Computed values

Task: estimate the PET-MAD-S 1.6+D3(BJ) (machine-learned potential) result for monoclinic HfCl$_4$ (P2/c) (+1% uniaxial strain along [100]).
Answer: strain energy E$_s$ 0.124 meV/atom and stress along the uniaxial loading direction (positive for tension) 0.141 GPa

Q: What does PET-OMat-S+D3(BJ) (machine-learned potential) give for orthorhombic AgYSTe (Pmm2) (-2% biaxial strain in the (001) plane)?
A: The strain energy E$_s$ is 5.484 meV/atom and the mean in-plane stress (negative in compression) is -1.806 GPa.

Task: estimate the r2SCAN result for zinc-blende CdTe (+2% biaxial strain in the (111) plane).
Answer: strain energy E$_s$ 5.753 meV/atom and mean in-plane stress (negative in compression) 1.382 GPa

Task: estimate the PBEsol result for cubic NbSrO$_3$ (+2% uniaxial strain along [001], other dimensions held).
Answer: strain energy E$_s$ 4.998 meV/atom and stress along the uniaxial loading direction (positive for tension) 6.375 GPa

Q: What does r2SCAN give for trigonal Sn$_2$GeSeTe$_2$ (P-3m1) (+3.6% shear strain between [0001] and [1-100])?
A: The strain energy E$_s$ is 6.296 meV/atom and the shearing stress is 1.982 GPa.

Q: What does PET-MAD-S 1.6 (machine-learned potential) give for orthorhombic Zn$_2$CdO$_3$ (Imm2) (-1.5% biaxial strain in the (001) plane)?
A: The strain energy E$_s$ is 1.287 meV/atom and the mean in-plane stress (negative in compression) is -1.089 GPa.

Task: estimate the PBE result for trigonal Al$_2$ScN$_3$ (P3m1) (-1% biaxial strain in the (0001) plane).
Answer: strain energy E$_s$ 2.781 meV/atom and mean in-plane stress (negative in compression) -3.805 GPa

Task: estimate the r2SCAN result for monoclinic In$_6$As$_5$Sb (Pm) (+4.5% shear strain between [010] and [100]).
Answer: strain energy E$_s$ 5.387 meV/atom and shearing stress 1.315 GPa

Task: estimate the MACE-MPA-0+D3(BJ) (machine-learned potential) result for ferroelectric NaNO$_2$ (+1.6% uniaxial strain along [001], other dimensions held).
Answer: strain energy E$_s$ 0.737 meV/atom and stress along the uniaxial loading direction (positive for tension) 1.061 GPa

Q: What does PET-OMat-S (machine-learned potential) give for Ti2VMoN2 (Imm2) (+2% uniaxial strain along [010])?
A: The strain energy E$_s$ is 3.701 meV/atom and the stress along the uniaxial loading direction (positive for tension) is 4.682 GPa.

Task: estimate the PBEsol result for cubic Al$_4$SbP$_3$ (P-43m) (+1% uniaxial strain along [001]).
Answer: strain energy E$_s$ 0.523 meV/atom and stress along the uniaxial loading direction (positive for tension) 0.754 GPa

Q: What does PET-OMat-S (machine-learned potential) give for orthorhombic VTa$_2$C$_3$ (Immm) (+0.75% biaxial strain in the (100) plane)?
A: The strain energy E$_s$ is 2.204 meV/atom and the mean in-plane stress (negative in compression) is 4.348 GPa.

Task: estimate the r2SCAN result for tetragonal SnGeC$_{14}$ (P-4m2) (+1% biaxial strain in the (001) plane, other dimensions held).
Answer: strain energy E$_s$ 3.395 meV/atom and mean in-plane stress (negative in compression) 7.204 GPa

Q: What does GFN1-xTB (tight binding) give for rhombohedral ZrSi$_2$N$_4$ (R3m) (+1.2% biaxial strain in the (0001) plane) (remark: doubtful: it relaxed to a cell whose proportions differ from the given one's by over 8%)?
A: The strain energy E$_s$ is 2.659 meV/atom and the mean in-plane stress (negative in compression) is 3.443 GPa.

Q: What does MACE-MPA-0 (machine-learned potential) give for Pb4Sn3Te7 (C2/m) (+1% uniaxial strain along [100])?
A: The strain energy E$_s$ is 0.746 meV/atom and the stress along the uniaxial loading direction (positive for tension) is 0.693 GPa.

Q: What does PBEsol give for tetragonal NbTaNa$_2$O$_6$ (P4/mmm) (-3% uniaxial strain along [100])?
A: The strain energy E$_s$ is 17.15 meV/atom and the stress along the uniaxial loading direction (positive for tension) is -15.29 GPa.

Task: estimate the MACE-MPA-0 (machine-learned potential) result for Ba4Ti3O10 (Cmce) (+2.4% uniaxial strain along [010], other dimensions held).
Answer: strain energy E$_s$ 4.782 meV/atom and stress along the uniaxial loading direction (positive for tension) 4.275 GPa

Task: estimate the rigid-ion Morse (force field) result for akimotoite (MgSiO$_3$) (+3% biaxial strain in the (0001) plane, other dimensions held).
Answer: strain energy E$_s$ 23.05 meV/atom and mean in-plane stress (negative in compression) 11.79 GPa

Task: estimate the PBEsol result for monoclinic Hg$_5$SeTe$_4$ (Cm) (+0.5% biaxial strain in the (001) plane).
Answer: strain energy E$_s$ 0.252 meV/atom and mean in-plane stress (negative in compression) 0.245 GPa

Q: What does PBEsol give for monoclinic Ti$_3$Hf$_2$N$_5$ (C2/m) (-2.4% biaxial strain in the (001) plane) (remark: doubtful)?
A: The strain energy E$_s$ is 22.71 meV/atom.

Task: estimate the PET-OMAD-S (machine-learned potential) result for rock-salt BaSe (Fm-3m) (+0.75% biaxial strain in the (001) plane).
Answer: strain energy E$_s$ 1.185 meV/atom and mean in-plane stress (negative in compression) 0.698 GPa

Task: estimate the PET-OMat-S (machine-learned potential) result for rutile TiO2 (P42/mnm) (-0.8% uniaxial strain along [001]).
Answer: strain energy E$_s$ 0.755 meV/atom and stress along the uniaxial loading direction (positive for tension) -2.906 GPa

Task: estimate the LDA result for hexagonal WS$_2$ (P6$_3$/mmc) (-1% uniaxial strain along [11-20]).
Answer: strain energy E$_s$ 1.364 meV/atom and stress along the uniaxial loading direction (positive for tension) -2.612 GPa

Q: What does PET-OMat-S (machine-learned potential) give for monoclinic Mo$_2$HfN$_3$ (C2/m) (+1.6% uniaxial strain along [010], other dimensions held)?
A: The strain energy E$_s$ is 3.585 meV/atom and the stress along the uniaxial loading direction (positive for tension) is 6.665 GPa.